DFT results

CoMnAs (#216) was studied in DFT (r2SCAN), where its largest atomic moment equals 3.46 μB, its magnetisation equals 0.82 T, its size of the spin polarisation at Fermi level equals 98 % and its lead of parallel spins over the best other order equals 106 meV per magnetic atom.

Within r2SCAN+U, NiSr3O4 (#217) (remark: the magnetic order is undecided) is found to have a largest atomic moment of 1.69 μB, a magnetisation of 0.19 T and a lead of parallel spins over the best other order of 0.0 meV per magnetic atom.

Within r2SCAN+U, MoFeY2O6 (#146) is found to have a largest atomic moment of 3.94 μB, a magnetisation of 0.19 T and a lead of parallel spins over the best other order of -139 meV per magnetic atom.

W2TiO7 (#119) was studied in HSE06+D3, where its largest atomic moment equals 0.24 μB and its magnetisation equals 0.04 T.

CrRuSbO7 (C2) was studied in r2SCAN+U+rVV10 (remark: the magnetic order is undecided), where its largest atomic moment equals 2.09 μB, its magnetisation equals 0.24 T, its size of the spin polarisation at Fermi level equals 40 % and its lead of parallel spins over the best other order equals -23.6 meV per magnetic atom.

Co2SiPN4 (#82) was studied in DFT (r2SCAN) (remark: the magnetic order is undecided), where its largest atomic moment equals 2.15 μB and its magnetisation equals 0.00 T.

CrAu2LuS4 (#15) was studied in DFT (r2SCAN), where its largest atomic moment equals 2.79 μB, its magnetisation equals 0.00 T and its lead of parallel spins over the best other order equals -2.5 meV per magnetic atom.

Within DFT (r2SCAN), La12TiCo6 (Cm) (remark: the magnetic order is undecided) is found to have a largest atomic moment of 2.38 μB, a magnetisation of 0.00 T and a size of the spin polarisation at Fermi level of 0.00 %.

Zr2YTe3 (#44) was studied in r2SCAN+rVV10 (remark: the magnetic order is undecided), where its largest atomic moment equals 0.17 μB, its magnetisation equals 0.04 T, its size of the spin polarisation at Fermi level equals 21 % and its lead of parallel spins over the best other order equals 1 meV per magnetic atom.

Within hybrid DFT (HSE06), CrFeO3 (#12) is found to have a largest atomic moment of 3.74 μB, a magnetisation of 0.00 T and a lead of parallel spins over the best other order of -145 meV per magnetic atom.

Within r2SCAN+U, CoNiO3 (#146) is found to have a largest atomic moment of 1.50 μB, a magnetisation of 0.26 T and a lead of parallel spins over the best other order of 111 meV per magnetic atom.

Within r2SCAN+rVV10, MoV2S6 (#194) (remark: the magnetic order is undecided) is found to have a largest atomic moment of 0.90 μB and a lead of parallel spins over the best other order of -1 meV per magnetic atom.

TiMnN (#123) was studied in DFT (r2SCAN), where its largest atomic moment equals 3.90 μB, its magnetisation equals 0.00 T, its size of the spin polarisation at Fermi level equals 0.00 % and its lead of parallel spins over the best other order equals -181 meV per magnetic atom.

Within DFT (PBEsol), AlMn4Ti4 (#51) is found to have a largest atomic moment of 1.16 μB, a magnetisation of 0.28 T, a size of the spin polarisation at Fermi level of 55 % and a lead of parallel spins over the best other order of 5 meV per magnetic atom.

Mn23Ni7O40 (#5) was studied in r2SCAN+U, where its largest atomic moment equals 4.01 μB, its magnetisation equals 1.25 T and its lead of parallel spins over the best other order equals -28 meV per magnetic atom.

Within DFT (r2SCAN), IrRu2O5 (#12) is found to have a largest atomic moment of 0.78 μB, a magnetisation of 0.00 T and a size of the spin polarisation at Fermi level of 0.00 %.